DFT results

Within HSE06+BSE, C6H5FN2 [P-1] (at 1.5 GPa) is found to have a lowest direct exciton binding energy of 1.946 eV and a lowest bright exciton energy of 3.138 eV.